First-principles data

At the PET-MAD-S 1.6 (machine-learned potential) level, CsRbIn2Br4 in C2, monoclinic (C2 configuration, 67% heteroatomic pairs) shows a volume of 40.2 A^3/atom.

At the DFT-PBEsol level, InBN2 in R3m, rhombohedral (remark: doubtful) shows a total (electronic + ionic) dielectric constant of 31.7.